Computed values

| Crystal | Space group | System | Functional | Remark | Result |
|---|---|---|---|---|---|
| LuNiAl2 | Cmcm | r2SCAN structure, axes a < c < b | HSE06 + Boltzmann transport with a constant mean free path | the same calculation in r2SCAN missed its lab check; so anisotropic that a polycrystal's value can lie far from the mean | apparent carrier density from the size of the mean Hall coefficient at 295 K 2.22 ×10²² cm⁻³; Hall mobility at 295 K per nm of mean free path 1.69 cm²/(V s) |
| RhLaSi3 | I4mm | r2SCAN-optimized geometry | HSE06 + Boltzmann transport with a constant mean free path | the same calculation in r2SCAN missed its lab check | apparent carrier density from the size of the mean Hall coefficient at 295 K 6.83 ×10²² cm⁻³; Hall mobility at 295 K per nm of mean free path 0.521 cm²/(V s) |
| Ti4P3 | I-43d | r2SCAN-optimized geometry | LAK + Boltzmann transport with a constant mean free path | the same calculation in r2SCAN missed its lab check | apparent carrier density from the size of the mean Hall coefficient at 295 K 1.84 ×10²² cm⁻³; Hall mobility at 295 K per nm of mean free path 2.09 cm²/(V s) |
| orthorhombic SnPd | - | structure optimized with r2SCAN, axes chosen so that c > a > b | r2SCAN + Boltzmann transport with a constant mean free path | this method missed its lab check | apparent carrier density from the size of the mean Hall coefficient at 295 K 4.10 ×10²² cm⁻³; Hall mobility at 295 K per nm of mean free path 0.907 cm²/(V s) |
| Os2Lu | P6_3/mmc | r2SCAN-optimized geometry | HSE06 + Boltzmann transport with a constant mean free path | the same calculation in r2SCAN missed its lab check; so anisotropic that a polycrystal's value can lie far from the mean | apparent carrier density from the size of the mean Hall coefficient at 295 K 21.3 ×10²² cm⁻³; Hall mobility at 295 K per nm of mean free path 0.258 cm²/(V s) |
| Ni2ZrSi2 | I4/mmm | r2SCAN-optimized geometry | r2SCAN with spin–orbit coupling + Boltzmann transport with a constant mean free path | the same calculation in r2SCAN missed its lab check | apparent carrier density from the size of the mean Hall coefficient at 295 K 8.66 ×10²² cm⁻³; Hall mobility at 295 K per nm of mean free path 0.743 cm²/(V s) |
| BiY2O2 | I4/mmm | r2SCAN-optimized geometry | r2SCAN + Boltzmann transport with a constant mean free path | this method missed its lab check; may not be converged; so anisotropic that a polycrystal's value can lie far from the mean; numerically unsure, as it hardly conducts in one direction | apparent carrier density from the size of the mean Hall coefficient at 295 K 2.25 ×10²² cm⁻³ |
| Sc5Pt9Si7 | P-6 | r2SCAN structure | r2SCAN with spin–orbit coupling + Boltzmann transport with a constant mean free path | the same calculation in r2SCAN missed its lab check; so anisotropic that a polycrystal's value can lie far from the mean | apparent carrier density from the size of the mean Hall coefficient at 295 K 0.550 ×10²² cm⁻³; Hall mobility at 295 K per nm of mean free path 1.61 cm²/(V s) |
| Tl3Lu | Pm-3m | r2SCAN-optimized geometry | r2SCAN + Boltzmann transport with a constant mean free path | this method missed its lab check; the bands' parts of the mean Hall coefficient nearly cancel, so unequal scattering could change even its sign | apparent carrier density from the size of the mean Hall coefficient at 295 K 35.9 ×10²² cm⁻³; Hall mobility at 295 K per nm of mean free path 0.163 cm²/(V s) |
| InAuCa | Pnma | structure optimized with r2SCAN, axes chosen so that c > a > b | PBEsol + Boltzmann transport with a constant mean free path | the same calculation in r2SCAN missed its lab check | apparent carrier density from the size of the mean Hall coefficient at 295 K 3.20 ×10²² cm⁻³; Hall mobility at 295 K per nm of mean free path 0.970 cm²/(V s) |
| YRuB2 | Pnma | r2SCAN structure, axes b < a < c | PBEsol + Boltzmann transport with a constant mean free path | the same calculation in r2SCAN missed its lab check | apparent carrier density from the size of the mean Hall coefficient at 295 K 1.84 ×10²² cm⁻³; Hall mobility at 295 K per nm of mean free path 1.66 cm²/(V s) |
| CaNi4Sn2 | I4/mcm | r2SCAN structure | r2SCAN with spin–orbit coupling + Boltzmann transport with a constant mean free path | the same calculation in r2SCAN missed its lab check; so anisotropic that a polycrystal's value can lie far from the mean | apparent carrier density from the size of the mean Hall coefficient at 295 K 2.22 ×10²² cm⁻³; Hall mobility at 295 K per nm of mean free path 1.70 cm²/(V s) |
| RhSi | P21/c | r2SCAN structure, axes a < b < c | LAK + Boltzmann transport with a constant mean free path | the same calculation in r2SCAN missed its lab check | apparent carrier density from the size of the mean Hall coefficient at 295 K 0.683 ×10²² cm⁻³; Hall mobility at 295 K per nm of mean free path 0.914 cm²/(V s) |
| CrB-type AlHf | Cmcm | geometry optimized at the r²SCAN level, axis convention a < c < b | HSE06 + Boltzmann transport with a constant mean free path | the same calculation in r2SCAN missed its lab check; so anisotropic that a polycrystal's value can lie far from the mean | apparent carrier density from the size of the mean Hall coefficient at 295 K 1.15 ×10²² cm⁻³; Hall mobility at 295 K per nm of mean free path 4.23 cm²/(V s) |
| Bi4Pt3La3 | I-43d | r2SCAN-optimized geometry | PBEsol + Boltzmann transport with a constant mean free path | the same calculation in r2SCAN missed its lab check; without dispersion, so weakly bound layers or chains may lie too far apart | apparent carrier density from the size of the mean Hall coefficient at 295 K 1.07 ×10²² cm⁻³; Hall mobility at 295 K per nm of mean free path 1.49 cm²/(V s) |
| LaI | P63/mmc | r2SCAN structure | HSE06 + Boltzmann transport with a constant mean free path | the same calculation in r2SCAN missed its lab check; the structure isn't fully relaxed; without dispersion, so weakly bound layers or chains may lie too far apart; so anisotropic that a polycrystal's value can lie far from the mean | apparent carrier density from the size of the mean Hall coefficient at 295 K 0.570 ×10²² cm⁻³; Hall mobility at 295 K per nm of mean free path 2.55 cm²/(V s) |